| Compound | Symmetry | Case | Theory | Remark | Maximum zone-center phonon frequency (no LO-TO splitting) [cm-1] |
|---|---|---|---|---|---|
| TiAl | Pm3̄m | constrained to the ScAl lattice | r2SCAN | without LO-TO splitting | 241 |